First-principles data

orthorhombic Ca1 I3 In1 in Cmcm, no. 63 was studied in HSE06, where its computed band gap equals 3.52 eV.